First-principles data

At the PBEsol level, orthorhombic MnFe2Al3 (Cmmm) shows a formation energy from the elements of -0.27 eV/atom.

According to LDA, monoclinic Hf3GeO8 (C2/m) (remark: doubtful: it includes the strain energy of another functional's geometry) has a formation energy from the elements of -3.42 eV/atom.

According to PBEsol, tetragonal Sr2FeO2F2 (I4/mmm) has a formation energy from the elements of -2.78 eV/atom.

According to optB86b-vdW, trigonal Zr2PdPt3Al2 (P3m1) has a formation energy from the elements of -1.07 eV/atom.